Calculated properties

Compound	Functional	Remark	0 K thermochemical limit for the reaction [eV]
gas-phase ion-pair formation e⁻ + TiCpBr2 → TiBr2⁺ + Cp⁻ + e⁻	CCSD(T)//ωB97X-D3(BJ)	not checked against measurements; some of this molecule's thresholds have a large triples correction	10.47